First-principles data

| crystal | space group | case | method | substitutional energy [eV] |
|---|---|---|---|---|
| Hf8C3N2 | #12 | substitutional boron impurity at the carbon site (site 2 of 2), substitution level 1/6 | PBEsol | 0.98 |